B3LYP-D4/C-PCM predicts that the second transition state in the aqueous cleavage of the Si-Si bond of SiF3-SiH2CH3 (a cluster model of carbon-doped silicon) by HF (3 further explicit waters, etchant at 1 mol/L, associative path; at this point: Si-Si breaks and 2 H transfers) has a length of the Si–Si bond to the leaving group of 2.532 angstrom and a magnitude of the imaginary wavenumber of 1370 cm-1. r²SCAN predicts that Al on Si's site next to C on N's site in Si2N2O [Cmc21] (charge 0) (remark: such values missed their lab check) has a Si 2p binding energy shift relative to defect-free bulk in the initial-state approximation (single atom 3.6 Å from the defect centre) of -0.16 eV, a N 1s binding energy shift relative to defect-free bulk in the initial-state approximation (single atom 3.7 Å from the defect centre) of 0.47 eV and a N 1s binding energy shift relative to defect-free bulk in the initial-state approximation (single atom 3.8 Å from the defect centre) of 0.16 eV.